First-principles data

## amorphous InGaZnO4 (cooled at 3 K/ps), O atom (bonded to 2 In and 2 Zn; 3.61 Å from the defect) at interstitial H (charge +1; as a hydroxyl; nearest metals Ga at 2.4 Å, In at 2.6 Å, Zn at 2.7 Å, Zn at 2.7 Å and Ga at 2.9 Å)
r2SCAN meta-GGA results
remark: not checked against measurements; a learned potential made the glass; without the cell's charged background, about 0.2 eV higher per unit of positive charge; with the core hole its sign may differ
ΔEB(O 1s, initial state) with respect to the pristine-film O average: -0.03 eV
O 1s binding energy shift in the initial-state approximation, relative to the same atom without the defect: 0.05 eV